When the W-O pair (W on Ru's site and interstitial O) in Ru in P63/mmc (96-site supercell, 1.92 Å apart, sharing no host neighbours, O beside 3 Ru) is calculated with PBEsol on rescaled r2SCAN geometries (remark: not checked against measurements; the interaction reaches far, so further shells and periodic images may matter), the E_bind (> 0 attractive, < 0 repulsive) is 0.359 eV. When Ag hopping between interstitial positions in NiSi2 in Fm-3m is calculated with optB86b-vdW on r2SCAN geometries (remark: not checked against measurements), the 3D migration barrier is 0.89 eV and the formation energy of the highest transition state for Ag migration, referenced to bulk Ag is 4.89 eV.